Simulation summary

MoCl5 adsorbed on a full inhibitor layer of CF3COOH (bound by CF3COOH → C2OF3* + O* + ½ H2; 3.9 per nm²), less one molecule per cell, on clean Mo(110) (1.54 nm² supercell) was studied in transition-state theory on r²SCAN+rVV10 (remark: not checked against measurements; the inhibitors move aside, over an unknown barrier; with estimated vibrations), where its Arrhenius activation energy E_a,des for desorption of the intact molecule, T = 400 °C equals 2.37 eV, its log10 of the pre-exponential factor for molecular desorption in s⁻¹ at 400 °C equals 18.1, its log10 of the molecular desorption rate constant in s⁻¹ at 250 °C equals -4.8, its log10 of the molecular desorption rate constant in s⁻¹ at 400 °C equals 0.3 and its log10 of the molecular desorption rate constant in s⁻¹ at 550 °C equals 3.5.

MoO2Cl2 adsorbed on a full inhibitor layer of trimethoxy(propyl)silane (bound by Si(nPr)(OMe)3 + H* → SiC5H13O2* + CH4O; 2.8 per nm²), less one molecule per cell, on amorphous SiO2 with 4.1 OH per nm² (1.45 nm² cell) was studied in transition-state theory on optB88-vdW//r²SCAN+rVV10 (remark: not checked against measurements; one patch of a glass that a learned potential made; the slab has a lower form; with estimated vibrations), where its Arrhenius activation energy E_a,des for desorption of the intact molecule, T = 400 °C equals 0.93 eV, its log10 of the molecular desorption rate constant in s⁻¹ at 250 °C equals 8.6, its log10 of the molecular desorption rate constant in s⁻¹ at 400 °C equals 10.6 and its log10 of the molecular desorption rate constant in s⁻¹ at 550 °C equals 11.9.

MoO2Cl2 adsorbed on a full inhibitor layer of (dimethylamino)trimethylsilane (bound by SiMe3(NMe2) → SiC5H14N* + ½ H2; 2.0 per nm²), less one molecule per cell, on clean W(110) (1.48 nm² supercell) was studied in transition-state theory on optB88-vdW//r²SCAN+rVV10 (remark: not checked against measurements; the adsorbed precursor has a lower state, perhaps behind a barrier; with estimated vibrations), where its Arrhenius activation energy E_a,des for desorption of the intact molecule, T = 400 °C equals 4.53 eV, its log10 of the molecular desorption rate constant in s⁻¹ at 250 °C equals -25.7, its log10 of the molecular desorption rate constant in s⁻¹ at 400 °C equals -15.9 and its log10 of the molecular desorption rate constant in s⁻¹ at 550 °C equals -9.8.

Within transition-state theory on r²SCAN+rVV10, butylphosphonic acid adsorbed on bare Pt(111) (1.07 nm² cell) (remark: its electronic state is in doubt) is found to have an Arrhenius activation energy E_a,des for desorption of the intact molecule, T = 250 °C of 1.62 eV, a log10 of the pre-exponential factor for molecular desorption in s⁻¹ at 250 °C of 19.1, a log10 of the molecular desorption rate constant in s⁻¹ at 150 °C of -0.1, a log10 of the molecular desorption rate constant in s⁻¹ at 250 °C of 3.6, a log10 of the molecular desorption rate constant in s⁻¹ at 350 °C of 6.1 and a log10 of the molecular desorption rate constant in s⁻¹ at 450 °C of 7.8.

Within transition-state theory on optB88-vdW//r²SCAN+rVV10, MoO2Cl2 adsorbed on a full inhibitor layer of 1,2,4-triazole (bound by triazole → C2H2N3* + ½ H2; 5.6 per nm²) on clean TiN(100) surface (1.78 nm² supercell) (remark: not checked against measurements; with estimated vibrations) is found to have an Arrhenius activation energy E_a,des for desorption of the intact molecule, T = 400 °C of 0.92 eV, a log10 of the molecular desorption rate constant in s⁻¹ at 250 °C of 10.2 and a log10 of the molecular desorption rate constant in s⁻¹ at 400 °C of 12.2.

Within transition-state theory on rev-vdW-DF2//r²SCAN+rVV10, MoO2Cl2 adsorbed on a full inhibitor layer of (dimethylamino)trimethylsilane (bound by SiMe3(NMe2) + H* → SiC3H9* + C2H7N; 2.5 per nm²) on a-HfO2 slab with 6.7 surface OH per nm² (1.19 nm² supercell) (remark: not checked against measurements; one patch of a glass that a learned potential made; with estimated vibrations) is found to have an Arrhenius activation energy E_a,des for desorption of the intact molecule, T = 400 °C of 0.78 eV, a log10 of the molecular desorption rate constant in s⁻¹ at 250 °C of 10.3, a log10 of the molecular desorption rate constant in s⁻¹ at 400 °C of 12.0 and a log10 of the molecular desorption rate constant in s⁻¹ at 550 °C of 13.0.

Within transition-state theory on r²SCAN+rVV10, tetrakis(dimethylamido)molybdenum adsorbed on a-TiO2 slab with 4.1 surface OH per nm² (1.46 nm² supercell) (remark: not checked against measurements; an electron probably moves on adsorption; one patch of a glass that a learned potential made) is found to have an Arrhenius activation energy E_a,des for desorption of the intact molecule, T = 250 °C of 2.36 eV, a log10 of the pre-exponential factor for molecular desorption in s⁻¹ at 250 °C of 21.9, a log10 of the molecular desorption rate constant in s⁻¹ at 150 °C of -6.3, a log10 of the molecular desorption rate constant in s⁻¹ at 250 °C of -0.9, a log10 of the molecular desorption rate constant in s⁻¹ at 350 °C of 2.7 and a log10 of the molecular desorption rate constant in s⁻¹ at 450 °C of 5.3.

Within transition-state theory on rev-vdW-DF2//r²SCAN+rVV10, MoO2Cl2 adsorbed on a full inhibitor layer of bis(dimethylamino)dimethylsilane (bound by SiMe2(NMe2)2 → SiC6H17N2* + ½ H2; 1.9 per nm²) on clean Ru(0001) (1.57 nm² supercell) (remark: not checked against measurements; it binds more strongly between the inhibitors; the adsorbed precursor is ionized, so this holds only at about one per cell; with estimated vibrations) is found to have an Arrhenius activation energy E_a,des for desorption of the intact molecule, T = 400 °C of 0.69 eV, a log10 of the molecular desorption rate constant in s⁻¹ at 250 °C of 9.8, a log10 of the molecular desorption rate constant in s⁻¹ at 400 °C of 11.3 and a log10 of the molecular desorption rate constant in s⁻¹ at 550 °C of 12.2.

RuO4 adsorbed on a full inhibitor layer of butanoic acid (bound by nPrCOOH + NH2* → C4H7O2* + NH3; 4.3 per nm²) on amorphous Si3N4 with 4.3 NH2 and 4.3 NH per nm² (1.16 nm² cell) was studied in transition-state theory on rev-vdW-DF2//r²SCAN+rVV10 (remark: not checked against measurements; one patch of a glass that a learned potential made; the slab has a lower form; with estimated vibrations), where its Arrhenius activation energy E_a,des for desorption of the intact molecule, T = 250 °C equals 0.34 eV, its log10 of the molecular desorption rate constant in s⁻¹ at 150 °C equals 11.4, its log10 of the molecular desorption rate constant in s⁻¹ at 250 °C equals 12.2 and its log10 of the molecular desorption rate constant in s⁻¹ at 350 °C equals 12.7.

Within transition-state theory on r²SCAN+rVV10, HfI4 adsorbed on a full inhibitor layer of butanethiol (bound by BuSH → C4H9S* + ½ H2; 6.1 per nm²), less one molecule per cell, on bare Cu(111) (1.48 nm² cell) (remark: not checked against measurements; with estimated vibrations) is found to have an Arrhenius activation energy E_a,des for desorption of the intact molecule, T = 250 °C of 0.54 eV, a log10 of the pre-exponential factor for molecular desorption in s⁻¹ at 250 °C of 17.8, a log10 of the molecular desorption rate constant in s⁻¹ at 150 °C of 11.3 and a log10 of the molecular desorption rate constant in s⁻¹ at 250 °C of 12.6.

Within transition-state theory on r²SCAN+rVV10, MoCl5 adsorbed on a full inhibitor layer of HCOOH (bound by HCOOH + OH* → CHO2* + H2O; 4.5 per nm²) on a-Al2O3 slab with 7.2 surface OH per nm² (1.11 nm² supercell) (remark: not checked against measurements; one patch of a glass that a learned potential made; the slab has a lower form; with estimated vibrations) is found to have an Arrhenius activation energy E_a,des for desorption of the intact molecule, T = 400 °C of 1.32 eV, a log10 of the pre-exponential factor for molecular desorption in s⁻¹ at 400 °C of 18.5, a log10 of the molecular desorption rate constant in s⁻¹ at 250 °C of 5.8, a log10 of the molecular desorption rate constant in s⁻¹ at 400 °C of 8.6 and a log10 of the molecular desorption rate constant in s⁻¹ at 550 °C of 10.4.

Within transition-state theory on r²SCAN+rVV10, H2 adsorbed on bare Co(0001) (0.84 nm² cell) is found to have an Arrhenius activation energy E_a,des for desorption of the intact molecule, T = 250 °C of 0.27 eV, a log10 of the pre-exponential factor for molecular desorption in s⁻¹ at 250 °C of 14.1, a log10 of the molecular desorption rate constant in s⁻¹ at 150 °C of 10.8, a log10 of the molecular desorption rate constant in s⁻¹ at 250 °C of 11.4, a log10 of the molecular desorption rate constant in s⁻¹ at 350 °C of 11.9 and a log10 of the molecular desorption rate constant in s⁻¹ at 450 °C of 12.2.

Within transition-state theory on optB88-vdW//r²SCAN+rVV10, bis(ethylcyclopentadienyl)ruthenium adsorbed on a full inhibitor layer of aniline (bound by aniline + OH* → C6H6N* + H2O; 3.6 per nm²) on wurtzite CoO(0001) with 5.7 bridging OH per nm² (a model of cobalt's native oxide) (1.40 nm² cell) (remark: not checked against measurements; this method nearly closes the oxide's gap; with estimated vibrations) is found to have an Arrhenius activation energy E_a,des for desorption of the intact molecule, T = 250 °C of 0.85 eV, a log10 of the molecular desorption rate constant in s⁻¹ at 150 °C of 8.1, a log10 of the molecular desorption rate constant in s⁻¹ at 250 °C of 10.0 and a log10 of the molecular desorption rate constant in s⁻¹ at 350 °C of 11.3.

Butanethiol adsorbed on (0001) facet of wurtzite-type ZnO bearing 5.6 bridging hydroxyl (OH) groups per square nanometer (1.08 nm² supercell) was studied in transition-state theory on optB88-vdW//r²SCAN+rVV10 (remark: not checked against measurements; includes a rearrangement of the surface; the polar slab has an unscreened field), where its Arrhenius activation energy E_a,des for desorption of the intact molecule, T = 250 °C equals 0.76 eV, its log10 of the molecular desorption rate constant in s⁻¹ at 150 °C equals 8.3, its log10 of the molecular desorption rate constant in s⁻¹ at 250 °C equals 10.0, its log10 of the molecular desorption rate constant in s⁻¹ at 350 °C equals 11.2 and its log10 of the molecular desorption rate constant in s⁻¹ at 450 °C equals 12.0.

(cyclopentadienyl)trimethoxohafnium adsorbed on hydroxylated monoclinic ZrO2(-111) with 4.5 bridging OH nm⁻² (1.33 nm² supercell) was studied in transition-state theory on rev-vdW-DF2//r²SCAN+rVV10 (remark: not checked against measurements; includes a rearrangement of the surface), where its Arrhenius activation energy E_a,des for desorption of the intact molecule, T = 250 °C equals 2.87 eV, its log10 of the molecular desorption rate constant in s⁻¹ at 150 °C equals -10.3, its log10 of the molecular desorption rate constant in s⁻¹ at 250 °C equals -3.8, its log10 of the molecular desorption rate constant in s⁻¹ at 350 °C equals 0.7 and its log10 of the molecular desorption rate constant in s⁻¹ at 450 °C equals 3.8.

Within transition-state theory on HSE06-D3(BJ)//r²SCAN+rVV10, trichloro(cyclopentadienyl)hafnium adsorbed on model native oxide of Cu: Cu2O(100), bridging OH coverage 5.6 per nm² (1.43 nm² supercell) (remark: not checked against measurements; includes a rearrangement of the surface) is found to have an Arrhenius activation energy E_a,des for desorption of the intact molecule, T = 250 °C of 1.48 eV, a log10 of the molecular desorption rate constant in s⁻¹ at 150 °C of 0.7, a log10 of the molecular desorption rate constant in s⁻¹ at 250 °C of 4.1, a log10 of the molecular desorption rate constant in s⁻¹ at 350 °C of 6.4 and a log10 of the molecular desorption rate constant in s⁻¹ at 450 °C of 8.0.

Within transition-state theory on HSE06-D3(BJ)//r²SCAN+rVV10, trichloro(cyclopentadienyl)hafnium adsorbed on AlN(0001), with NH2 on three in four of the top Al atoms and NH3 on the rest (1.00 nm² cell) (remark: not checked against measurements; the polar slab has an unscreened field) is found to have an Arrhenius activation energy E_a,des for desorption of the intact molecule, T = 250 °C of 0.63 eV, a log10 of the molecular desorption rate constant in s⁻¹ at 150 °C of 10.0, a log10 of the molecular desorption rate constant in s⁻¹ at 250 °C of 11.4, a log10 of the molecular desorption rate constant in s⁻¹ at 350 °C of 12.4 and a log10 of the molecular desorption rate constant in s⁻¹ at 450 °C of 13.0.